DFT results

- OH-terminated α-cristobalite SiO$_2$(101) with 4.9 single Si-OH groups per nm², band of the Si-O stretch of OH bonded to Si (mixed with the motion of the slab's own bonds; 2 modes per cell) at the reacting site after the step O-H* + Si(nPr)Cl3 → O-SiCl3* + C3H8, 1.6 nm² cell: r²SCAN+rVV10 (remark: the product may have lower forms) average interatomic distance in the bonds that stretch 1.621 Å, Cartesian force constant of the bonded pair projected onto the bond axis 27.8 eV/Å², share of the assigned vibration in the band 76 %
- β-Si$_3$N$_4$(0001) (NH$_2$: 6.0 nm⁻², NH: 6.0 nm⁻²), band of the Si-N stretch of NH2 bonded to Hf and Si (3 modes per cell) at the reacting site before the step N-H* + N-Hf(NH2)3* → (N)2Hf(NH2)2* + NH3 (earlier: HfCl4 binds at N-H and loses Cl as HCl, then NH3 replaces the grafted group's Cl with NH2, releasing HCl (three times)), 1.5 nm² cell: r²SCAN+rVV10 average interatomic distance in the bonds that stretch 1.766 Å, Cartesian force constant of the bonded pair projected onto the bond axis 15.7 eV/Å², share of the assigned vibration in the band 48 %
- H-passivated Si(100)-2×1 surface made up of H–Si–Si–H dimers, band of the Si-H stretch of SiH bonded to three Si (one mode per cell) at the reacting site before the step Si-H* + SiPh(OMe)3 → Si-SiPh(OMe)2* + MeOH, 1.2 nm² cell: rev-vdW-DF2 average interatomic distance in the bonds that stretch 1.505 Å